GaSi2As in #122
functional: r2SCAN+rVV10
mean atomic volume: 21.3 Å³/atom

Sb3TeS2 in #164
functional: HSE06, intrinsic part, bands filled at 300 K
spin Hall conductivity (HSE06): 104 ħ/e S/cm
collinear spin Hall conductivity from HSE06 with spins parallel to the spin current: 36 ħ/e S/cm

Y5CSe4 in I4/m, (001) surface
functional: r2SCAN+rVV10
vacuum work function: 2.55 eV

CaAlGe2 (calcium aluminum germanide) in #164
functional: r2SCAN, for the best-conducting or the mean polarisation
remark: above a zero of ε1 at 0.35 eV that is too damped to count
energy of the first plasmon for the polarisation of highest conductivity or averaged over polarisations: 14.67 eV